Crystal	Symmetry	Case	Method	Remark	Result
monoclinic GdO2 (001) surface	C2/m	O termination above Gd	r2SCAN meta-GGA	-	surface relaxation Δz of the outer O atoms (relative to the slab center, outward positive) -0.01 Å
monoclinic hafnium dioxide	-	selenium incorporated on the oxygen sublattice (Se_O), site 4e, (x, y, z) = (0.43, 0.17, 0.66), μ limit with the lowest defect E_form	r2SCAN with HSE06 band edges	further charges may be stable	ΔE_f(q = +4) with the Fermi energy at the VBM -3.97 eV; ΔE_f(q = +3) with the Fermi energy at the VBM -2.30 eV; ΔE_f(q = +2) with the Fermi energy at the VBM -1.05 eV; ΔE_f(q = +1) with the Fermi energy at the VBM 1.33 eV; ΔE_f(q = 0) with the Fermi energy at the VBM 3.29 eV; ΔE_f(q = -1) with the Fermi energy at the VBM 8.96 eV
(Ta0.875Ru0.125)2O5	C2/c	random mixed crystal	r2SCAN meta-GGA	-	volume 11.8 Å³/atom
GeS	P21/m	Li on Ge's site, in the growth that favours it most	r2SCAN+rVV10 with HSE06 band edges	The perfect crystal gains by a distortion that a defect or a carrier set off in another calculation, so it is probably unstable at 0 K, and these numbers are for the undistorted form	ΔE_f(q = +1) with the Fermi energy at the VBM 1.26 eV; ΔE_f(q = 0) with the Fermi energy at the VBM 0.63 eV; ΔE_f(q = -1) with the Fermi energy at the VBM 0.64 eV
Ti3Al0.5Ge0.5C2	P6_3/mmc	random mixed crystal	r2SCAN meta-GGA	-	ΔE_f -0.92 eV atom⁻¹
monoclinic stannic selenite (Sn(SeO3)2)	P2_1/c	nitrogen incorporated on the oxygen sublattice (N_O), Wyckoff position 4e at (0.35, 0.65, 0.58)	r2SCAN with HSE06 band edges	-	unpaired electron count at charge +3 0.00; unpaired electron count at charge +2 1; unpaired electron count at charge +1 0.00; unpaired electron count at charge 0 1; unpaired electron count at charge -1 0.00
YInF6	Fm-3m	Mg on Y's site	r2SCAN with HSE06 band edges	further charges may be stable	ε(0/-) − E_v 3.25 eV; E_c − ε(0/-) 5.05 eV
IO2F	P212121	(001) surface, ending in O over F, from the bulk band edges	r2SCAN+rVV10	-	conduction band minimum below the vacuum level 5.70 eV
monoclinic BaPd2Se4 (201) surface	P2_1/m	3 Se termination above BaPdSe, from the bulk band edges	HSE06 hybrid DFT	-	E_vac − E_VBM 5.60 eV
Ca3NiAg	P21/m	(001) surface, ending in Ca over Ag	r2SCAN meta-GGA	-	surface relaxation Δz of the outer Ca atoms (relative to the slab center, outward positive) 0.05 Å
hexagonal Sc3IrGa5 (10-11) surface	P-62m	a half layer of Ga termination above Sc	r2SCAN meta-GGA	-	vacuum work function 3.65 eV
Cu6Zn3Sn3Se4S8	Cm	Mg on Cu's site, site 4b at 0.34 0.24 0.67, in the growth that favours it most	r2SCAN with HSE06 band edges	-	ΔE_f(q = +1) with the Fermi energy at the VBM 0.08 eV; ΔE_f(q = 0) with the Fermi energy at the VBM 1.00 eV
orthorhombic Y2ZnS4	Pnma	sulfur vacancy (V_S), crystallographic site 8d, x/a = 0.17, y/b = 0.52, z/c = 0.25	HSE06 hybrid DFT	further charges may be stable	ε(2+/0) − E_v 2.10 eV; E_c − ε(2+/0) 1.28 eV
tetragonal niobium(IV) oxide (NbO2)	I4_1/a	(100) facet, 2 O termination above Nb and, on the other side, O termination above O and Nb	r2SCAN meta-GGA	-	mean specific surface energy 1.20 J m⁻²; mean tensile surface stress averaged over in-plane directions -0.1 N/m
(Y0.104La0.896)2O3	Ia-3	random mixed crystal	r2SCAN meta-GGA	-	alloy formation energy relative to the end members 9.1 meV/atom; symmetric Margules parameter W 0.245 eV per shared site; calculated density 5.81 g cm⁻³; volume expansion relative to Vegard's rule 0.0 %
monoclinic Sr5YSe6 (10-1) surface	C2/m	Se termination above Sr5YSe4	r2SCAN+rVV10	-	vacuum work function 1.93 eV
La6BiO12	R-3	neutral La vacancy, La-rich	r2SCAN meta-GGA	-	defect formation energy (no ionic relaxation) 14.85 eV; ΔM_net -1 Bohr magnetons
tetragonal SrIrIn5 (100) surface	P4/mmm	a half layer of In termination above SrIrIn2	r2SCAN meta-GGA	-	specific surface energy 0.84 J m⁻²
monoclinic Li3Zn2SbO6	C2/m	antimony-on-zinc antisite (Sb_Zn)	HSE06 hybrid DFT	-	ε(3+/+) − E_v 2.92 eV; E_c − ε(3+/+) 1.63 eV
β-NaFeO2-type LISe	-	lithium-on-indium antisite (Li_In)	r2SCAN+rVV10 with HSE06 band edges	-	emission linewidth at 300 K for electron capture by the -1 charge state 0.46 eV
cubic ordered Ga0.25Al0.75N	P-43m	nitrogen-on-gallium antisite (N_Ga)	r2SCAN with HSE06 band edges	-	ε(2+/+) − E_v 1.25 eV; E_c − ε(2+/+) 3.38 eV; ε(+/0) − E_v 2.21 eV; E_c − ε(+/0) 2.42 eV; ε(0/-) − E_v 2.87 eV; E_c − ε(0/-) 1.76 eV
triclinic C10H6N2O4	P-1	hydrogen vacancy (V_H), Wyck. 2i, x/a = 0.07, y/b = 0.11, z/c = 0.45	r2SCAN+rVV10 with HSE06 band edges	-	ε(+/0) − E_v 0.75 eV; E_c − ε(+/0) 2.09 eV; ε(0/-) − E_v 2.42 eV; E_c − ε(0/-) 0.42 eV
cubic ordered Ga0.25Al0.75As	P-43m	arsenic vacancy (V_As), under the most favorable growth conditions for the defect	r2SCAN with HSE06 band edges	further charges may be stable	ΔE_f(q = -3) with the Fermi energy at the VBM 8.73 eV
tetragonal ordered Hg0.5Zn0.5Se	I-42d	hydrogen interstitial (H_i), under the most favorable growth conditions for the defect	r2SCAN+rVV10 with HSE06 band edges	-	defect formation energy at mid-gap 1.16 eV